Computed values

scalar-relativistic MP2 run on Si + Zr system (two neutral atoms in free space), lowest-energy state found, zero impact parameter, as a function of c.m. collision energy (remark: not checked against measurements) finished: distance of closest approach r0 at E = 1000 eV = 0.517 Å, distance of closest approach r0 at E = 3000 eV = 0.343 Å
scalar-relativistic LDA run on Mg + Tc system (two neutral atoms in free space), lowest-energy state found, zero impact parameter, as a function of c.m. collision energy (remark: not checked against measurements) finished: distance of closest approach r0 at E = 1 eV = 1.889 Å, distance of closest approach r0 at E = 3 eV = 1.742 Å, distance of closest approach r0 at E = 10 eV = 1.506 Å, distance of closest approach r0 at E = 30 eV = 1.253 Å, distance of closest approach r0 at E = 100 eV = 0.979 Å, distance of closest approach r0 at E = 300 eV = 0.725 Å
scalar-relativistic CCSD(T) run on As + Sn system (two neutral atoms in free space), lowest-energy state found, zero impact parameter, as a function of c.m. collision energy (remark: not checked against measurements) finished: distance of closest approach r0 at E = 1 eV = 1.880 Å, distance of closest approach r0 at E = 3 eV = 1.797 Å, distance of closest approach r0 at E = 10 eV = 1.625 Å, distance of closest approach r0 at E = 30 eV = 1.403 Å, distance of closest approach r0 at E = 100 eV = 1.131 Å, distance of closest approach r0 at E = 300 eV = 0.900 Å
scalar-relativistic CCSD(T) run on an isolated pair of neutral Ti and Pb atoms, lowest electronic state found, head-on collision, by centre-of-mass energy (remark: not checked against measurements; lacks spin-orbit coupling, which matters here; less sure, as one determinant describes the pair poorly) finished: distance of closest approach r0 at E = 10 eV = 1.732 Å
scalar-relativistic r2SCAN run on an isolated pair of neutral Mo and Pb atoms, lowest electronic state found, head-on collision, by centre-of-mass energy (remark: not checked against measurements; lacks spin-orbit coupling, which matters here) finished: distance of closest approach r0 at E = 1 eV = 2.137 Å, distance of closest approach r0 at E = 3 eV = 2.016 Å, distance of closest approach r0 at E = 10 eV = 1.808 Å, distance of closest approach r0 at E = 30 eV = 1.567 Å, distance of closest approach r0 at E = 100 eV = 1.262 Å
scalar-relativistic LDA run on C + Co system (two neutral atoms in free space), lowest-energy state found, zero impact parameter, as a function of c.m. collision energy (remark: not checked against measurements) finished: distance of closest approach r0 at E = 1 eV = 1.110 Å, distance of closest approach r0 at E = 3 eV = 1.075 Å, distance of closest approach r0 at E = 10 eV = 0.988 Å, distance of closest approach r0 at E = 30 eV = 0.856 Å, distance of closest approach r0 at E = 100 eV = 0.681 Å, distance of closest approach r0 at E = 300 eV = 0.519 Å
scalar-relativistic Hartree-Fock run on Sc + Tl system (two neutral atoms in free space), lowest-energy state found, zero impact parameter, as a function of c.m. collision energy (remark: not checked against measurements; lacks spin-orbit coupling, which matters here) finished: distance of closest approach r0 at E = 1 eV = 2.425 Å, distance of closest approach r0 at E = 3 eV = 2.154 Å, distance of closest approach r0 at E = 10 eV = 1.817 Å, distance of closest approach r0 at E = 30 eV = 1.493 Å, distance of closest approach r0 at E = 100 eV = 1.159 Å
scalar-relativistic CCSD(T) run on Zn + Kr system (two neutral atoms in free space), lowest-energy state found, zero impact parameter, as a function of c.m. collision energy (remark: not checked against measurements) finished: distance of closest approach r0 at E = 1 eV = 2.447 Å, distance of closest approach r0 at E = 3 eV = 2.034 Å, distance of closest approach r0 at E = 10 eV = 1.644 Å, distance of closest approach r0 at E = 30 eV = 1.342 Å, distance of closest approach r0 at E = 100 eV = 1.041 Å, distance of closest approach r0 at E = 300 eV = 0.811 Å
scalar-relativistic r2SCAN run on V + Os system (two neutral atoms in free space), lowest-energy state found, zero impact parameter, as a function of c.m. collision energy (remark: not checked against measurements) finished: distance of closest approach r0 at E = 300 eV = 0.842 Å, distance of closest approach r0 at E = 1000 eV = 0.632 Å, distance of closest approach r0 at E = 3000 eV = 0.4543 Å
scalar-relativistic LDA run on Na + Ir system (two neutral atoms in free space), lowest-energy state found, zero impact parameter, as a function of c.m. collision energy (remark: not checked against measurements; lacks spin-orbit coupling, which matters here) finished: distance of closest approach r0 at E = 1 eV = 1.798 Å, distance of closest approach r0 at E = 3 eV = 1.686 Å, distance of closest approach r0 at E = 10 eV = 1.459 Å, distance of closest approach r0 at E = 30 eV = 1.234 Å, distance of closest approach r0 at E = 100 eV = 0.986 Å
scalar-relativistic ωB97M-V run on Ge + Hg system (two neutral atoms in free space), lowest-energy state found, zero impact parameter, as a function of c.m. collision energy (remark: not checked against measurements) finished: distance of closest approach r0 at E = 1000 eV = 0.683 Å, distance of closest approach r0 at E = 3000 eV = 0.504 Å
scalar-relativistic MP2 run on N + S system (two neutral atoms in free space), lowest-energy state found, zero impact parameter, as a function of c.m. collision energy (remark: not checked against measurements) finished: distance of closest approach r0 at E = 1 eV = 1.166 Å, distance of closest approach r0 at E = 3 eV = 1.132 Å, distance of closest approach r0 at E = 10 eV = 1.048 Å, distance of closest approach r0 at E = 30 eV = 0.921 Å, distance of closest approach r0 at E = 100 eV = 0.731 Å, distance of closest approach r0 at E = 300 eV = 0.505 Å
scalar-relativistic LDA run on Sc + Lu system (two neutral atoms in free space), lowest-energy state found, zero impact parameter, as a function of c.m. collision energy (remark: not checked against measurements) finished: distance of closest approach r0 at E = 1 eV = 1.860 Å, distance of closest approach r0 at E = 3 eV = 1.745 Å, distance of closest approach r0 at E = 10 eV = 1.550 Å, distance of closest approach r0 at E = 30 eV = 1.320 Å, distance of closest approach r0 at E = 100 eV = 1.055 Å, distance of closest approach r0 at E = 300 eV = 0.829 Å
scalar-relativistic MP2 run on Sr + Xe system (two neutral atoms in free space), lowest-energy state found, zero impact parameter, as a function of c.m. collision energy (remark: not checked against measurements) finished: distance of closest approach r0 at E = 1 eV = 2.826 Å, distance of closest approach r0 at E = 3 eV = 2.437 Å, distance of closest approach r0 at E = 10 eV = 2.039 Å, distance of closest approach r0 at E = 30 eV = 1.681 Å, distance of closest approach r0 at E = 100 eV = 1.295 Å, distance of closest approach r0 at E = 300 eV = 0.976 Å
scalar-relativistic MP2 run on an isolated pair of neutral Ge and Nb atoms, lowest electronic state found, head-on collision, by centre-of-mass energy (remark: not checked against measurements) finished: distance of closest approach r0 at E = 1 eV = 1.822 Å, distance of closest approach r0 at E = 3 eV = 1.746 Å, distance of closest approach r0 at E = 10 eV = 1.578 Å, distance of closest approach r0 at E = 30 eV = 1.358 Å, distance of closest approach r0 at E = 100 eV = 1.091 Å, distance of closest approach r0 at E = 300 eV = 0.843 Å
scalar-relativistic PBE0 run on Be + La system (two neutral atoms in free space), lowest-energy state found, zero impact parameter, as a function of c.m. collision energy (remark: not checked against measurements) finished: distance of closest approach r0 at E = 1000 eV = 0.3834 Å, distance of closest approach r0 at E = 3000 eV = 0.2389 Å
scalar-relativistic MP2 run on Ca + Co system (two neutral atoms in free space), lowest-energy state found, zero impact parameter, as a function of c.m. collision energy (remark: not checked against measurements) finished: distance of closest approach r0 at E = 100 eV = 0.890 Å, distance of closest approach r0 at E = 300 eV = 0.693 Å, distance of closest approach r0 at E = 1000 eV = 0.503 Å, distance of closest approach r0 at E = 3000 eV = 0.3361 Å
scalar-relativistic MP2 run on B + Cs system (two neutral atoms in free space), lowest-energy state found, zero impact parameter, as a function of c.m. collision energy (remark: not checked against measurements) finished: distance of closest approach r0 at E = 1 eV = 2.001 Å, distance of closest approach r0 at E = 3 eV = 1.785 Å, distance of closest approach r0 at E = 10 eV = 1.481 Å, distance of closest approach r0 at E = 30 eV = 1.205 Å, distance of closest approach r0 at E = 100 eV = 0.900 Å, distance of closest approach r0 at E = 300 eV = 0.640 Å
scalar-relativistic CCSD(T) run on P + Pt system (two neutral atoms in free space), lowest-energy state found, zero impact parameter, as a function of c.m. collision energy (remark: not checked against measurements) finished: distance of closest approach r0 at E = 300 eV = 0.821 Å, distance of closest approach r0 at E = 1000 eV = 0.584 Å
scalar-relativistic Hartree-Fock run on an isolated pair of neutral P and Mn atoms, lowest electronic state found, head-on collision, by centre-of-mass energy (remark: not checked against measurements) finished: distance of closest approach r0 at E = 3000 eV = 0.3018 Å
scalar-relativistic CCSD(T) run on Cr + Tl system (two neutral atoms in free space), lowest-energy state found, zero impact parameter, as a function of c.m. collision energy (remark: not checked against measurements; lacks spin-orbit coupling, which matters here) finished: distance of closest approach r0 at E = 1 eV = 2.130 Å, distance of closest approach r0 at E = 3 eV = 1.982 Å, distance of closest approach r0 at E = 10 eV = 1.726 Å, distance of closest approach r0 at E = 100 eV = 1.149 Å
scalar-relativistic ωB97M-V run on As + Zr system (two neutral atoms in free space), lowest-energy state found, zero impact parameter, as a function of c.m. collision energy (remark: not checked against measurements) finished: distance of closest approach r0 at E = 1 eV = 1.845 Å, distance of closest approach r0 at E = 3 eV = 1.771 Å, distance of closest approach r0 at E = 10 eV = 1.613 Å, distance of closest approach r0 at E = 30 eV = 1.396 Å, distance of closest approach r0 at E = 100 eV = 1.112 Å, distance of closest approach r0 at E = 300 eV = 0.854 Å
scalar-relativistic CCSD(T) run on an isolated pair of neutral Fe and Se atoms, lowest electronic state found, head-on collision, by centre-of-mass energy (remark: not checked against measurements; less sure, as one determinant describes the pair poorly) finished: distance of closest approach r0 at E = 100 eV = 1.006 Å
scalar-relativistic r2SCAN run on an isolated pair of neutral Ru and La atoms, lowest electronic state found, head-on collision, by centre-of-mass energy (remark: not checked against measurements; r2SCAN's free La atom has a configuration that isn't the lowest in CCSD(T)) finished: distance of closest approach r0 at E = 1 eV = 1.673 Å, distance of closest approach r0 at E = 3 eV = 1.636 Å, distance of closest approach r0 at E = 10 eV = 1.542 Å, distance of closest approach r0 at E = 30 eV = 1.395 Å, distance of closest approach r0 at E = 100 eV = 1.181 Å
scalar-relativistic Hartree-Fock run on an isolated pair of neutral Ni and Mo atoms, lowest electronic state found, head-on collision, by centre-of-mass energy (remark: not checked against measurements) finished: distance of closest approach r0 at E = 3 eV = 2.053 Å, distance of closest approach r0 at E = 10 eV = 1.662 Å, distance of closest approach r0 at E = 30 eV = 1.307 Å, distance of closest approach r0 at E = 100 eV = 1.025 Å, distance of closest approach r0 at E = 300 eV = 0.805 Å, distance of closest approach r0 at E = 1000 eV = 0.603 Å
scalar-relativistic MP2 run on Nb + Ru system (two neutral atoms in free space), lowest-energy state found, zero impact parameter, as a function of c.m. collision energy (remark: not checked against measurements; far from CCSD(T), as second order isn't enough) finished: distance of closest approach r0 at E = 1 eV = 1.522 Å, distance of closest approach r0 at E = 3 eV = 1.498 Å, distance of closest approach r0 at E = 10 eV = 1.426 Å
scalar-relativistic Hartree-Fock run on V + Fe system (two neutral atoms in free space), lowest-energy state found, zero impact parameter, as a function of c.m. collision energy (remark: not checked against measurements) finished: distance of closest approach r0 at E = 10 eV = 1.484 Å, distance of closest approach r0 at E = 30 eV = 1.157 Å, distance of closest approach r0 at E = 100 eV = 0.892 Å, distance of closest approach r0 at E = 300 eV = 0.691 Å, distance of closest approach r0 at E = 1000 eV = 0.509 Å, distance of closest approach r0 at E = 3000 eV = 0.3455 Å
scalar-relativistic r2SCAN run on Ne + Pb system (two neutral atoms in free space), lowest-energy state found, zero impact parameter, as a function of c.m. collision energy (remark: not checked against measurements; lacks spin-orbit coupling, which matters here) finished: distance of closest approach r0 at E = 1 eV = 2.082 Å, distance of closest approach r0 at E = 3 eV = 1.829 Å, distance of closest approach r0 at E = 10 eV = 1.544 Å, distance of closest approach r0 at E = 30 eV = 1.289 Å, distance of closest approach r0 at E = 100 eV = 1.020 Å
scalar-relativistic Hartree-Fock run on Ne + Os system (two neutral atoms in free space), lowest-energy state found, zero impact parameter, as a function of c.m. collision energy (remark: not checked against measurements) finished: distance of closest approach r0 at E = 300 eV = 0.726 Å, distance of closest approach r0 at E = 1000 eV = 0.518 Å, distance of closest approach r0 at E = 3000 eV = 0.3542 Å
scalar-relativistic MP2 run on S + W system (two neutral atoms in free space), lowest-energy state found, zero impact parameter, as a function of c.m. collision energy (remark: not checked against measurements; lacks spin-orbit coupling, which matters here; less sure, as one determinant describes the pair poorly) finished: distance of closest approach r0 at E = 1 eV = 1.626 Å
scalar-relativistic LDA run on an isolated pair of neutral Na and Cl atoms, lowest electronic state found, head-on collision, by centre-of-mass energy (remark: not checked against measurements) finished: distance of closest approach r0 at E = 1 eV = 1.613 Å, distance of closest approach r0 at E = 3 eV = 1.541 Å, distance of closest approach r0 at E = 10 eV = 1.371 Å, distance of closest approach r0 at E = 30 eV = 1.105 Å, distance of closest approach r0 at E = 100 eV = 0.806 Å, distance of closest approach r0 at E = 300 eV = 0.593 Å
scalar-relativistic MP2 run on Na + Tc system (two neutral atoms in free space), lowest-energy state found, zero impact parameter, as a function of c.m. collision energy (remark: not checked against measurements; less sure, as one determinant describes the pair poorly) finished: distance of closest approach r0 at E = 1 eV = 2.122 Å, distance of closest approach r0 at E = 3 eV = 1.867 Å, distance of closest approach r0 at E = 300 eV = 0.702 Å